formula, space group, system, theory, remark, result
orthorhombic GaInTeS, "Ima2, no. 46", -, r2SCAN, -, theoretical density 5.191 g/cm^3; average nearest-neighbor distance 2.604 Å; lattice parameter a 6.346 Å; unit-cell edge length b 8.395 Å; c-axis length 8.267 Å; average distance d_avg from Te to the 2 nearest atoms 2.649 Å
Ba2SrTaO6, P21/c, "K substituting for Sr, 1 in 4", PBEsol, -, ΔE_sub 4.9 eV
Ti6Co7, R-3m, "(10-11) surface, 12.1 Å film", PBEsol, doubtful: two programs disagree under PBEsol, highest spin moment of any atom 0.566 μB
hexagonal potassium lead phosphide (KPbP), "P6_3mc, no. 186", -, r2SCAN, -, lattice parameter a 4.166 Å; c-axis length 12.53 Å